When a-HfO2/a-SiO2 interface with a nearby oxygen vacancy (depth in a-HfO2 = 2.0 Å, relative to interface 1) is calculated with TASK (remark: one site in one model; shallow levels aren't counted; the defect moves or rebonds away from this site; a lower structure may be missing), the equilibrium charge state for E_F = E_VBM of a-HfO2 is 2 e and the stable charge state with the Fermi level at the conduction band minimum of a-HfO2 is -2 e.